Calculated properties

Neutral antisite Pb on the La sublattice in La2PbI2 [P-3m1, no. 164] (35-atom simulation cell, with respect to the elemental phases) was studied in PBEsol+D3(BJ) (remark: doubtful: it includes the strain energy of another functional's geometry), where its formation energy equals 2.16 eV.
PbTe3 [P4/nmm, no. 129] was studied in mBEEF, where its density of states within about 0.4 eV of the Fermi level equals 0.485 states/eV per atom.